r2SCAN+rVV10 gives C14H19BrO4 [#4] a principal EFG component Vzz at the Br site of 72.0 ×10²¹ V/m², an EFG asymmetry parameter η at the Br site of 0.04, an abs(CQ) for Br of 537 MHz and a highest nuclear quadrupole resonance frequency of bromine of 269 MHz.